Calculated properties

compound, symmetry, theory, average volume per atom [Å3/atom]
SnGe (tin germanide), "Iba2, #45", r2SCAN, 26
Pb4SnS5, Immm, MACE-MPA-0 (machine-learned potential), 27
Sn2CuO3 (tin copper oxide), "P4/nmm, #129", LDA, 16
intermetallic CsRb3Au7Sn2, "R3m, #160", PBEsol, 30
SrCa3O4 (strontium calcium oxide), "C2/m, #12", MACE-MPA-0+D3(BJ) (machine-learned potential), 15
Si2CGe, "Pmn21, #31", PET-OMat-S (machine-learned potential), 15
CrZrN2 (chromium zirconium nitride), "P4/mmm, #123", PBEsol, 11
WGe2 (tungsten germanide), "I4/mmm, #139", SevenNet-0 (machine-learned potential), 16